BaPbAl₄Te₈ in P422, +3% equibiaxial strain in (001), other strain components zero / DFT (PBE) / strain-induced change in total energy 8.839 meV/atom / average of the two in-plane principal stresses (tension taken as positive) 1.291 GPa
WMoN₂ in P3m1, +0.75% (0001) biaxial strain / DFT-LDA (remark: doubtful) / strain-induced change in total energy 2.420 meV/atom
TaNbO₅ in Cm, under +6.75% shear between [100] and [010] / SevenNet-0 (machine-learned potential) / strain-induced change in total energy 4.466 meV/atom / shear stress τ 1.504 GPa
YNbO₄ (yttrium niobate) in P2/c, +1.5% (010) biaxial strain / DFT (PBE) / strain-induced change in total energy 4.988 meV/atom / average of the two in-plane principal stresses (tension taken as positive) 4.260 GPa